First-principles data

AlGa<sub>3</sub>In<sub>2</sub>P<sub>6</sub> (P-4m2, tetragonal); WC; volume per atom: 22.3 Å³/atom
VMo2AlN4 (P3m1); r2SCAN+SOC; volume per atom: 11.2 Å³/atom
WTi<sub>2</sub>Si<sub>6</sub> (C222, orthorhombic); r²SCAN; volume per atom: 13.7 Å³/atom
delafossite CoPtO<sub>2</sub>; BEEF-vdW; volume per atom: 10.8 Å³/atom
1T-vanadium(IV) selenide, under biaxial strain of +1.6% in the (0001) plane; HSE06+D3(BJ); volume per atom: 19.3 Å³/atom
Fe<sub>5</sub>Hf (F-43m, cubic); r2SCAN+rVV10; volume per atom: 13.2 Å³/atom
Al<sub>2</sub>GaP<sub>2</sub>Sb (I-4m2, tetragonal), under uniaxial strain of -2.4% in the [001] direction; rSCAN; volume per atom: 22.9 Å³/atom
Pt<sub>2</sub>PdBaO<sub>6</sub> (Cmmm, orthorhombic); r²SCAN; volume per atom: 12.9 Å³/atom